{"compound": "cubic rubidium hexafluorogermanate", "space_group": "#225", "method": "r²SCAN", "m_e* [m_e]": 0.63}
{"compound": "RbNaCN2", "space_group": "P2/c", "method": "r²SCAN", "m_e* [m_e]": 0.68}
{"compound": "CaPTe₃", "space_group": "#14", "method": "r²SCAN+rVV10", "m_e* [m_e]": 0.86}
{"compound": "Mn₂(HPO₃)F₂", "space_group": "#62", "method": "r²SCAN+U", "m_e* [m_e]": 1.40}
{"compound": "Na₂SrGeS₄", "space_group": "#161", "method": "r²SCAN", "m_e* [m_e]": 1.40}
{"compound": "Li2FeCl4", "space_group": "Cmmm", "method": "r²SCAN+U", "m_e* [m_e]": 20.00}
{"compound": "Lu(OH)3", "space_group": "R-3", "method": "r²SCAN", "m_e* [m_e]": 0.48}
{"compound": "manganese(III) metaphosphate", "space_group": "#2", "method": "r²SCAN+U", "m_e* [m_e]": 5.10}